clean copper (111) surface, reaction Si2Cl6 → Si(SiCl3)Cl2* + Cl* at a full inhibitor layer of aniline (bound by aniline → C6H6N* + ½ H2; 5.4 per nm²), less one molecule per cell,, 1.48 nm² cell by r2SCAN+rVV10 -> TS bond length of the reacting Si–Cl pair 2.54 Å, TS bond length of the reacting Cl–Cu pair 3.24 Å
OH-terminated wurtzite ZnO(0001) with a bridging hydroxyl density of 5.6 nm⁻², reaction O-[C3H9Si]* + HfCl4 → O-HfCl3* + [C3H9Si]Cl at a full inhibitor layer of (dimethylamino)trimethylsilane (bound by SiMe3(NMe2) + H* → SiC3H9* + C2H7N; 2.8 per nm²), 1.44 nm² cell by r2SCAN+rVV10 (remark: the polar slab has an unscreened field) -> TS bond length of the reacting Si–Cl pair 2.88 Å, TS bond length of the reacting Hf–O pair 2.00 Å, TS bond length of the reacting Si–O pair 2.14 Å, TS bond length of the reacting Hf–Cl pair 2.43 Å